DFT results

Crystal & Space group & Theory & Sizes of the largest moments within atomic spheres (Os) [μB] \\
\hline
KOsF8 & P4/nmm & HSE & 0.51 \\